First-principles data

Formula; Symmetry; Theory; Result
RbCu2BrCl2; P2_1/m; r²SCAN+rVV10; "electrons per atom (filled shells, Rb 4p) 6.0; band centre from the valence band top (filled shells, Rb 4p) -10.58 eV; electrons per atom (filled shells, Cu 3d) 9.8; band centre from the valence band top (filled shells, Cu 3d) -1.02 eV; electrons per atom (filled shells, Br 4p) 5.5; band centre from the valence band top (filled shells, Br 4p) -4.04 eV"
Cs2RbCd2F7; I4/mmm; r2SCAN; "electron density of states mass 0.50 m_e; effective density of conduction states at 300 K 8.7e+18 per cm³; distance to the next conduction band 1.15 eV; hole mass 2.1 m_e; hole density of states mass 9.4 m_e; effective density of valence states at 300 K 7.3e+20 per cm³"